{"compound": "intermetallic Ti₄Co₃Cu", "space_group": "Pmmm", "system": "shear strain of +1.5% between the [100] and [010] directions", "method": "r2SCAN+rVV10", "remark": "doubtful", "net moment [μB/atom]": 0.22}
{"compound": "HfZr2VN4", "space_group": "Pmmm", "method": "PBEsol+SOC", "remark": "doubtful", "net moment [μB/atom]": 0.00}
{"compound": "vanadium iron selenide VFe₃Se₄", "space_group": "P4̄3m", "method": "r²SCAN", "remark": "doubtful", "net moment [μB/atom]": 1.12}
{"compound": "intermetallic MnNi₄", "space_group": "I4/m", "method": "HSE06", "remark": "doubtful: it relaxed to a cell whose proportions differ from the given one's by over 8%", "net moment [μB/atom]": 1.42, "experiment": "Ni0.8Mn0.2 (alloy): saturation moment per atom = 0.43 μB (96 K, at elevated temperature, not extrapolated to 0 K, magnetization)"}
{"compound": "L12 VPt₃", "system": "uniaxial strain ∥ [001]: +3%", "method": "HISS", "net moment [μB/atom]": 0.30, "experiment": "unstrained VPt3 (Cu3Au type, Pm-3m): saturation moment per atom = 0.0253 μB (atomically ordered)"}
{"compound": "MoPt₂Se₄Te₂", "space_group": "P3̄m1", "method": "optB88-vdW", "net moment [μB/atom]": 0.03}
{"compound": "intermetallic CoMn₃Ni₄", "space_group": "P4/mmm", "system": "uniaxial ε_[110] = +2.4%, ε⊥ = 0", "method": "OFR2", "remark": "not the ground state", "net moment [μB/atom]": 1.17}
{"compound": "zirconium titanium vanadium sulfide ZrTiV₂S₈", "space_group": "C2/m", "method": "r²SCAN", "net moment [μB/atom]": 0.17}
{"compound": "FeV", "space_group": "Pm-3m", "system": "-3% biaxial strain in the (001) plane", "method": "LDA", "net moment [μB/atom]": 0.00, "experiment": "unstrained FeV (CuZn type, Pm-3m): saturation moment per atom = 0.49 μB (0 K, ordered state)"}
{"compound": "Mn3Co4Si", "space_group": "I4/mmm", "method": "LDA", "net moment [μB/atom]": 1.62}
{"compound": "intermetallic Ag₃PdNi", "space_group": "P2/m", "system": "under 8 GPa", "method": "HSE12", "remark": "doubtful: the cell isn't fully relaxed", "net moment [μB/atom]": 0.20}
{"compound": "magnesium molybdenum chloride MgMoCl₆", "space_group": "R3̄", "method": "TM", "net moment [μB/atom]": 0.25}